Computed values

A Zn atom (bonded to 4 O; 2.83 Å from the defect) at an O vacancy (charge +2; the missing O was bonded to 2 Ga and 1 Zn; nearest metals Ga at 1.6 Å, Ga at 2.4 Å, Zn at 2.8 Å, Ga at 3.4 Å and Ga at 3.6 Å) in amorphous GaZnO_x (Ga/Zn = 5/1) was studied in DFT (r2SCAN) (remark: not checked against measurements; a learned potential made the glass; without the cell's charged background, about 0.2 eV higher per unit of positive charge; with the core hole its sign may differ), where its Zn 1s binding energy shift in the initial-state approximation, relative to the Zn mean in the pristine film equals 0.18 eV and its initial-state contribution to the Zn 1s binding energy shift, referenced to the same atom with no defect present equals 0.49 eV. C on O's site next to a vacancy of O in HfO2 in Pca21 (charge +1, spin 1/2, on the O site with 4 Hf at a mean 2.18 Å and the O site with 4 Hf at a mean 2.18 Å, about C1 symmetry, nucleus: Hf with 6 O at 1.99 to 2.84 Å and 1 C at 2.15 Å, 2.15 Å from the atom with the most spin) was studied in hybrid DFT (HSE06) (remark: this charge is never the stable one; the electron may be partly the host's own), where its atomic spin population (Voronoi partitioning) equals 0.005 electrons and its integrated d spin density inside the atomic PAW sphere equals 0.004 electrons. Ag on Si's site in 4H-SiC in P63mc (4H polytype, charge -1, spin 1, on the hexagonal site of Si, about C3v symmetry, nucleus: C with 4 Si at 1.88 to 1.89 Å, 2.91 Å from the atom with the most spin, mean of 3 alike) was studied in r2SCAN on HSE06 geometries (remark: in a test radical the isotropic part was over 25% off the all-electron value), where its ¹³C isotropic hyperfine parameter a_iso equals 4.21 MHz and its ¹³C anisotropic hyperfine parameter b (A∥ = a + 2b) equals 1.18 MHz. Sc,V co-doped antipolar orthorhombic Pbca Hf₀.₅Zr₀.₅O₂ with 9.38% Sc and 9.38% V on the cation sites (unstressed, disorder represented by a single Hf₁₃Zr₁₃Sc₃V₃O₆₄ quasirandom cell) was studied in r2SCAN+rVV10 (remark: not checked against measurements), where its computed E_gap (counting any defect levels) equals 2.01 eV. Within rev-vdW-DF2//r2SCAN+rVV10, the ligand transfer F* + AlCl(CH3)2 → Cl* + AlF(CH3)2, which hands Cl to the added Zr atom (originally bonded to 6 F) on (100) surface of β-ZrF₄ with one ZrF₄ unit added (lateral cell area of 1.54 nm²) (remark: not checked against measurements) is found to have an energy of adsorption before the reaction step (negative if bound) of -1.36 eV, a reaction energy at infinite separation of both reactants and products of 0.14 eV, an E(adsorbed products) − E(separated reactants) of -1.46 eV and an E_des of the gaseous product of 1.59 eV. Within r2SCAN+rVV10, the band of the umbrella of CH3 bonded to N (2 modes per cell) at the reacting site before the step NMe2* → MeN=CH2* + H* (earlier: NMe2 is adsorbed alone) on bare molybdenum (110) substrate (lateral cell size 1.1 nm²) (remark: such values missed their lab check in r2SCAN+rVV10) is found to have a harmonic wave number of the lowest-energy mode in the band of 1419 cm-1 and a ν̃_harm of the band's highest-wavenumber component of 1448 cm-1. The complex formed by a vacant O site and a Na-on-Mg substitution in rock salt MgO (charge 0, spin 1/2, about C4v symmetry, nucleus: O with 6 Mg at 2.09 to 2.13 Å, 2.09 Å from the atom with the most spin, mean of 4 alike) was studied in DD-PBE0 on HSE06 geometries, where its ¹⁷O Fermi contact term equals -17.9 MHz, its anisotropic ¹⁷O hyperfine coupling constant b (A∥ = a + 2b) equals -3.32 MHz and its atomic spin population (Voronoi partitioning) equals 0.022 electrons. Within DD-RSH-CAM, a Gd-on-Mo substitution in 2H-MoS₂ in P6₃/mmc (remark: not converged with the cell's size; this method missed its lab check; 4f levels left out) is found to have a double acceptor level (2−/−) below Ec of 0.53 eV. the reaction CH3CH2OH* → CH3CH2O* + H* on Ir(111) precovered with 2.5 Me-amd per nm² (1.61 nm² cell, Me-amd: N,N'-dimethylacetamidinate) was studied in harmonic transition-state theory on RPBE//rev-vdW-DF2, where its log₁₀ of the forward rate constant kf (s⁻¹) at 200 °C equals 4.5, its log₁₀ of the forward rate constant kf (s⁻¹) at 300 °C equals 5.9, its log₁₀ of the forward rate constant kf (s⁻¹) at 400 °C equals 6.8 and its log10 of the reverse rate constant in s⁻¹ at 300 °C, per site at unit coverages equals 9.8. Within DFT (r2SCAN), Si at the Σ9 symmetric tilt grain boundary with [1-10] tilt axis and (114) habit plane in fcc Cu (solute coverage of one atom per 1.08 nm²) (remark: this method missed its lab check) is found to have a segregation energy at the most stable site, relative to a substitutional site in bulk Cu (negative = favorable segregation) of -0.12 eV. Within ωB97M-V//ωB97X-D3(BJ), the gas-phase dissociation Mo(CO)5(PMe3)⁻ (in loosely held pieces) → Mo(CO)5⁻ + PMe3 (remark: not checked against measurements) is found to have a dissociation energy (T = 0 K) of 0.25 eV. a regular Si atom (as a self-trapping site) near the interface of SiO2 on Si3N4 (2.4 Å into the amorphous Si3N4 from interface 1, at a site bonded to 4 N) was studied in TASK (remark: one site in one model; the glass itself may hold the carrier; the same calculation in HSE06 missed its lab check), where its thermodynamic charge-state transition energy (-1/-2) measured from the valence band top of amorphous Si₃N₄ equals 3.89 eV. A Ti-on-La substitution in hexagonal La₂O₃ in P-3m1 (charge 0, spin 1/2, about Cs symmetry, nucleus: O with 1 Ti at 1.98 Å and 3 La at 2.36 to 2.37 Å, 1.98 Å from the atom with the most spin) was studied in DD-PBE0 on HSE06 geometries (remark: the sign means little, as η is near 1), where its e²qQ/h for ¹⁷O equals -1.56 MHz. Within DFT (r2SCAN), an additional H atom in a-Ta₅₀Si₂₀N₃₀ (in one cell, at the highest saddle of the easiest endless path, with nearby atoms Si 1.74, Ta 1.89, Si 2.03 Å away) (remark: a learned potential made the glass) is found to have an imaginary vibrational wavenumber of the hydrogen atom in a frozen host matrix, lowest of three modes of 722 cm-1, a H local vibrational mode (LVM) frequency (middle of three, fixed host) of 803 cm-1 and a highest of the three local vibrational mode (LVM) frequencies of H in the frozen host of 1458 cm-1. Within DFT (r2SCAN), an In atom (bonded to 6 O; 3.62 Å from the defect) (the higher in shift of 2 such) at interstitial H (charge -1; as H on metal; nearest metals Ga at 1.7 Å, In at 1.9 Å, In at 2.3 Å, Zn at 3.2 Å and Ga at 3.5 Å) in amorphous In-Ga-Zn oxide (In:Ga:Zn = 3:1:2) (remark: not checked against measurements; a learned potential made the glass; usually not the lowest form at this charge; without the cell's charged background, about 0.2 eV higher per unit of positive charge; with the core hole its sign may differ) is found to have an In 1s binding energy shift in the initial-state approximation, relative to the In mean in the pristine film of 0.05 eV and an initial-state contribution to the In 1s binding energy shift, referenced to the same atom with no defect present of -0.17 eV. Within hybrid DFT (HSE06), H interstitial near the HfO₂–Si(001) interface (0.2 Å into the Si from interface 1, the upper (001) face of Si against HfO2, bonded to 1 O at charge +1, bonded to 2 Hf at charge -1) (remark: one site in one model; a metastable level; its rebonding leaves an atom further out short of a bond; its depth differs with its charge; this method missed its lab check; includes rebonding) is found to have an E − Ev of Si for the vertical 0 → -1 transition of 0.71 eV, a relaxation energy after the vertical transition from charge 0 to -1 of 0.56 eV and a ΔQ between the relaxed geometries of charge states 0 and -1 of 9.5 amu^½ Å. Within DFT (r2SCAN), interstitial-type O defect near the boundary of non-crystalline HfO₂ on non-crystalline InGaZnO₄ (0.8 Å into the amorphous InGaZnO4 from interface 2, bonded to 1 Hf + 1 In + 1 O at charge +1, bonded to 1 Ga + 2 Hf at charge -2) (remark: one site in one model; the glass itself may hold the carrier; the same calculation in HSE06 missed its lab check) is found to have a thermodynamic charge-state transition energy (+1/0) measured from the valence band top of amorphous InGaZnO₄ of 0.72 eV. single-layer GeS with the SnS-type structure (at -4% biaxial strain, in a form that is relaxed from a start with the two planes slid opposite ways, and the metals close together between the chalcogens, on the polar form's lattice) was studied in DFT (LDA) (remark: not checked against measurements), where its energy difference ΔE relative to the polar phase equals 102.98 meV per 4-atom cell. Within PBEsol on HSE06 geometries, the complex formed by an Y-on-Zr substitution and a Mg-on-Zr substitution in monoclinic ZrO₂ in P2₁/c (charge 0, spin 1/2, about C1 symmetry, nucleus: Zr with 7 O at 2.06 to 2.32 Å, 2.32 Å from the atom with the most spin) (remark: the isotropic part lacks core polarization) is found to have a b(⁹¹Zr) (axial hf coupling, A∥ = a + 2b) of -0.54 MHz. Within r2SCAN+rVV10, the reaction AlCl3 → AlCl2* + Cl* (dissociative adsorption) on clean (0001) surface of Co (0.84 nm² slab cell) (remark: the saddle covers only a later part of the step; the saddle may be that of another motion) is found to have a zero-point-energy correction to the energy barrier from the initial state of the path of -0.01 eV and a difference in zero-point energy between the transition state and the separated reactants of 0.00 eV. The band of the Si-O stretch of OH bonded to Si (mixed with the bend of OH bonded to Si; one mode per cell) at the reacting site after the step O-H* + HfCl4 → O-HfCl3* + HCl on OH/H-terminated Si(100)-(2×1) (one of each per dimer, all OH on the same side of the dimer row) (lateral cell size 1.2 nm²) was studied in r2SCAN+rVV10 (remark: the product may have lower forms), where its d_avg of the bonds involved in the stretching mode equals 1.665 Å, its axial component of the bond's Cartesian interatomic force constant equals 23.6 eV/Å² and its band composition (share of the assigned motion) equals 67 %. acid hydrolysis of the Si-C bond of SiF₃-C₂H₅ by H₃O⁺ in water (cluster model of an as-deposited or plasma-treated low-k film) (3 additional explicit water molecules, 1 M etchant, associative mechanism) was studied in B3LYP-D4/C-PCM (remark: this method missed its lab check; probably too high, as the hydronium must stay beside the bond), where its free energy rise between the two structures that determine the ωB97M-V barrier (25 °C) equals 188.4 kJ mol⁻¹. The complex formed by a C-on-O substitution and a C-on-O substitution in sapphire (Al₂O₃) (charge +1, spin 1/2, about C1 symmetry, nucleus: C with 1 C at 1.32 Å and 3 Al at 2.02 to 2.09 Å, part of the defect and with the most spin) was studied in PBEsol on HSE06 geometries, where its ¹³C isotropic hyperfine parameter a_iso equals 12.7 MHz, its ¹³C anisotropic hyperfine parameter b (A∥ = a + 2b) equals 32.6 MHz and its atomic spin population (Voronoi partitioning) equals 0.321 electrons. The recoil ejection of GeCl3 from the surface of initially bare Ge(100), with buckled dimers (p(2×2)), then modified (added Cl: 9.4 per nm²) (kick along the outward normal to the group GeCl3 as a whole, which has 1 Ge-Ge bond to the surface and whose Ge lies 1.39 Å below the highest atom, 1.28 nm² cell at 0 K, one trajectory after a recoil of 2.729 eV) was studied in r2SCAN molecular dynamics (remark: may be off, as the trajectory didn't conserve energy well), where its increase in potential energy at t = 34.08 fs equals 0.48 eV, its increase in potential energy at t = 69.81 fs equals 1.06 eV, its increase in potential energy at t = 114.46 fs equals 1.67 eV, its increase in potential energy at t = 185.91 fs equals 2.15 eV and its increase in potential energy at t = 315.41 fs equals 2.26 eV. Within DFT-PBEsol, the band of the O-H stretch of weakly hydrogen-bonded OH bonded to Si (the higher in wavenumber of 2 such; one mode per cell) at the reacting site before the step Hf-O-H* + AlMe3 → Hf-O-AlMe2* + CH4 (earlier: HfCl4 binds at O-H and loses Cl as HCl, then H2O replaces the grafted group's Cl with OH, releasing HCl (three times)) on α-cristobalite SiO2(101) with 4.9 single silanols per nm² (1.6 nm² cell) (remark: not checked against measurements; rough, from few k-points) is found to have an in-plane IR intensity per cell (x + y) of 340 km/mol. A Ru-on-Zn substitution in wurtzite ZnO was studied in hybrid DFT (HSE06), where its no-phonon line energy for hole trapping by the defect in charge state +1 equals 1.81 eV, its relaxation energy E_rel (hole capture, initial charge +1) equals 1.11 eV, its avg. phonon energy (h⁺ capture at q = +1) equals 65 meV, its lower limit of the Huang-Rhys parameter for hole capture at q = +1 equals 17.2, its classical NMP hole-capture barrier (initial charge state +1) equals 0.11 eV and its peak emission energy Eem for hole capture at charge +1 (if radiative) equals 0.70 eV. Within r2SCAN molecular dynamics, the N PKA in GaN in P6₃mc (WZ, PKA coordinated by 4 Ga, 192 atoms, 0 K, [0.19 0.81 -1 0.17] recoil, 14° to a PKA→bonded neighbor vector, impact parameter b = 0.5 Å for Ga 1.9 Å downrange, single run, E_PKA = 20.6 eV) (remark: an atom ends near the limit at which its site counts as vacant) is found to have a final N_vac(Ga) of 0.00 and a final N_vac(N) of 1. Within one-shot HSE06 on r2SCAN+rVV10 orbitals and geometries, a free-standing (100) film of 6 cation layers cut from rutile (P42/mnm) SnO2 (2×1 cell, with 2 × (O replaced by 2 F) on each face per 30 Å² cell) (remark: this method missed its lab check; the k-mesh can miss a band edge) is found to have an IP (bulk VBM, average of both sides) of 10.68 eV. Within DFT (r2SCAN), Rh on Al's site in YAG (Y3Al5O12) in Ia-3d (on the 16a site with 6 O neighbours at a mean 1.92 Å) (remark: the spin is unsure) is found to have a Rh site-projected magnetic moment inside the PAW augmentation sphere, defect charge +3 of 1.38 μB, a Rh site-projected magnetic moment inside the PAW augmentation sphere, defect charge +2 of 1.19 μB, a Rh site-projected magnetic moment inside the PAW augmentation sphere, defect charge +1 of 0.72 μB, a Rh site-projected magnetic moment inside the PAW augmentation sphere, defect charge -1 of 0.82 μB and a Rh site-projected magnetic moment inside the PAW augmentation sphere, defect charge -2 of 1.72 μB. Si on Al's site in luzonite Ga3AlAs4 in P-43m (an ordered alloy) was studied in DD-RSH-CAM + a hydrogenic model with r2SCAN's band mass (remark: this method missed its lab check), where its donor level (0/+) above Ev equals 1.89 eV and its donor level (0/+) below Ec equals 0.00 eV. An In atom (bonded to 6 O at 2.12 to 2.29 Å) in amorphous In2O3 (defect-free, quenched sample 6) was studied in LAK on r2SCAN geometries (remark: such values missed their lab check, which had only other elements; a learned potential made the glass; the sign means little, as η is near 1), where its nuclear quadrupole interaction constant C_Q(¹¹⁵In) equals 153 MHz. An O atom (bonded to 1 Ga and 3 Zn; 3.48 Å from the defect) at an O vacancy holding two H (charge +2; as one H on metal and a hydroxyl; the missing O was bonded to 1 Ga and 3 Zn; nearest metals Zn at 1.7 Å, Zn at 2.0 Å, Zn at 2.9 Å, Ga at 3.0 Å and Zn at 3.1 Å) in amorphous GaZnO_x (Ga/Zn = 1/2) was studied in HSE06 on r2SCAN geometries (remark: such values missed their lab check; a learned potential made the glass; includes a lasting rearrangement of the glass), where its C_Q(¹⁷O) equals -3.05 MHz.